{"compound": "Si(100)-(2×1), with one OH and one H on each dimer, and every OH on the same side of the row versus amorphous HfO2 with 6.7 OH per nm²", "system": "initial uptake of MoO2Cl2 after the inhibitor (dimethylamino)trimethylsilane (100 Pa; a layer with a one-molecule gap in each cell wherever it stays), precursor at 10 Pa", "method": "transition-state theory on HSE06-D3(BJ)//r2SCAN+rVV10 (no better than guessing on published processes)", "remark": "r2SCAN+rVV10 missed its lab check on sticking probabilities; first steps on ideal surfaces, not a film's selectivity; one patch of a glass that a learned potential made; this approach missed its lab check on selectivity; uptake on hydroxylated Si is rough", "log10 of the uptake rate on hydroxylated Si over that on HfO2 (250 °C)": -4.7}